| Compound | Space group | Theory | Unit-cell edge length a [Å] | b-axis length [Å] | Lattice parameter c [Å] | ρ [g/cm^3] | Average nearest-neighbor distance [Å] | Conventional unit cell angle β [°] |
|---|---|---|---|---|---|---|---|---|
| SnGeTe₂ | Cm, #8 | PBEsol | 7.549 | 4.295 | 14.38 | 6.473 | 2.921 | 100.6 |